Computed values

With PBEsol, we obtain for Pb2SSe (P4/mmm) (+1% uniaxial strain along [001]) a mean lateral strain ε_lat of -0.092 %.

Calculations on TiCrN2 (P3m1) (+1.5% uniaxial strain along [0001]) with PBE yield a mean lateral strain ε_lat of -0.567 %.

With PBEsol, we obtain for Ga4Na (I4/mmm) (uniaxial strain ∥ [001]: +0.5%) a mean lateral strain ε_lat of -0.116 %.

Calculations on nitratine (NaNO3) (R-3c) (uniaxial strain ∥ [11-20]: -0.5%) with r2SCAN yield a mean lateral strain ε_lat of 0.192 %.